Computed values

the gas-phase dissociative ionization e⁻ + GeBr → Ge⁺ + Br + 2 e⁻ by r2SCAN-D4//ωB97X-D3(BJ) (remark: not checked against measurements) => thermochemical reaction threshold ΔE(0 K) 11.61 eV
gas-phase ion-pair formation e⁻ + ReO2(OMe) → ReO2⁻ + OCH3⁺ (rearranged) + e⁻ by CCSD(T)//ωB97X-D3(BJ) (remark: not checked against measurements; some of this molecule's thresholds have a large triples correction) => thermochemical reaction threshold ΔE(0 K) 9.56 eV
gas-phase electron-impact dissociative ionization e + TaI3 → TaI2⁺ + I + 2e by ωB97M-V//ωB97X-D3(BJ) (remark: not checked against measurements; includes a large, rough spin-orbit shift; a ground state's spin is unsure) => thermochemical reaction threshold ΔE(0 K) 10.70 eV
gas-phase negative ion formation via e⁻ + GeCl2(C2H4) → GeCl(C2H4)⁻ + Cl by CCSD(T)//ωB97X-D3(BJ) (remark: not checked against measurements) => thermochemical reaction threshold ΔE(0 K) 1.60 eV
the gas-phase dissociative ionization e⁻ + HfOBr2 → HfBr2 + O⁺ + 2 e⁻ by B2GP-PLYP-D3(BJ)//ωB97X-D3(BJ) (remark: not checked against measurements) => thermochemical reaction threshold ΔE(0 K) 21.07 eV
the gas-phase dissociative electron attachment e⁻ + SbCl3(PH3) → SbCl2(PH3)⁻ + Cl by ωB97M-V//ωB97X-D3(BJ) (remark: not checked against measurements) => thermochemical reaction threshold ΔE(0 K) 1.46 eV
gas-phase negative-ion formation process SbI + e⁻ → I⁻ + Sb by B2GP-PLYP-D3(BJ)//ωB97X-D3(BJ) (remark: not checked against measurements) => thermochemical reaction threshold ΔE(0 K) -0.82 eV
dissociative ionization of gaseous NbOBr into NbBr + O⁺ + 2 e⁻ by electron impact by CCSD(T)//ωB97X-D3(BJ) (remark: not checked against measurements; a large triples correction) => thermochemical reaction threshold ΔE(0 K) 21.18 eV